* GaN, Ca$_{Ga}$-S$_{N}$, charge +1, spin 1/2, about Cs symmetry, nucleus: Ga with 4 N at 1.90 to 2.02 Å, 2.02 Å from the atom with the most spin: DD-PBE0 on HSE06 geometries e²qQ/h for ⁶⁹Ga 32.0 MHz, N↑ − N↓ in the atom's Voronoi cell -0.005 electrons
* monoclinic Ga$_{2}$O$_{3}$, Ti$_{Ga}$-H$_{i}$, charge +1, spin 1/2, on the Ga site with 6 O at a mean 2.00 Å, about C1 symmetry, nucleus: Ga with 4 O at 1.83 to 1.88 Å, 3.46 Å from the atom with the most spin: HSE e²qQ/h for ⁶⁹Ga 17.6 MHz, asymmetry parameter η 0.54, N↑ − N↓ in the atom's Voronoi cell 0.001 electrons, local s-channel spin population (PAW-sphere projection) 0.001 electrons, local p-channel spin population (PAW-sphere projection) 0.001 electrons
* theta-Al$_{2}$O$_{3}$, Ga$_{Al}$-H$_{i}$, charge 0, spin 1/2, on the Al site with 4 O at a mean 1.77 Å, about C1 symmetry, nucleus: Ga with 4 O at 1.83 to 1.89 Å and 1 H at 1.97 Å, part of the defect, 1.97 Å from the atom with the most spin: r²SCAN on HSE06 geometries (remark: this charge is never the stable one) e²qQ/h for ⁶⁹Ga 14.3 MHz, N↑ − N↓ in the atom's Voronoi cell 0.028 electrons